## Cd4HgZnTe6 in Cm, neutral Zn-on-Cd antisite (site 2 of 4), 36-atom cell
r²SCAN results
computed width of the largest electronic gap close to EF: 0.793 eV
computed energy separation between the highest filled and lowest empty states: 0.793 eV

## AgAlGeSe4 in I-4, neutral Ge vacancy, 35-atom cell
r²SCAN results
computed width of the largest electronic gap close to EF: 1.610 eV
computed energy separation between the highest filled and lowest empty states: 1.610 eV
measured: undoped AgAlGeSe4 (phase not stated): band gap = 2.02 eV

## ZnAg₂SiTe₄ in I4̄, No. 82, I_Te, 1 in 20
r²SCAN results
computed width of the largest electronic gap close to EF: 0.422 eV
computed energy separation between the highest filled and lowest empty states: 0.400 eV

## Zn₄Cd₃O₇ in Cm, No. 8
r²SCANh results
computed width of the largest electronic gap close to EF: 1.014 eV
computed energy separation between the highest filled and lowest empty states: 1.014 eV

## InGa3S4 in R3m, neutral S interstitial, 32-atom cell
HISS results
computed width of the largest electronic gap close to EF: 2.221 eV
computed energy separation between the highest filled and lowest empty states: 2.221 eV

## Zr₃Sr₂O₈ in C2/m, No. 12
vdW-DF2 results
computed width of the largest electronic gap close to EF: 4.021 eV
computed energy separation between the highest filled and lowest empty states: 4.021 eV

## Gd2Ti2O7 in Fd-3m, Hf substituting for Ti, 1 in 8
M06-SX results
remark: doubtful: the cells may differ in a second way, such as a distortion that only some of them made, so their differences needn't come from the stated change
computed width of the largest electronic gap close to EF: 5.213 eV
computed energy separation between the highest filled and lowest empty states: 5.213 eV
measured: undoped Gd2Ti2O7 (cubic pyrochlore, Fd-3m): band gap = 3.5 eV

## Ge4Si3C3 in Cm, neutral Ge vacancy (next to 1 C), 30-atom cell
B3LYP results
remark: doubtful
computed width of the largest electronic gap close to EF: 0.218 eV
computed energy separation between the highest filled and lowest empty states: 0.000 eV
total spin moment ms of the cell: 0.250 Bohr magnetons
highest spin moment of any atom: 0.118 Bohr magnetons